{"compound": "Zr3TiTa4Si4", "space_group": "Amm2", "method": "r²SCAN", "remark": "doubtful: the cell and its end members may not have kept one structure", "mixing energy relative to ZrTaSi and TiTaSi in the I4/mmm structure [meV/atom]": 13.85}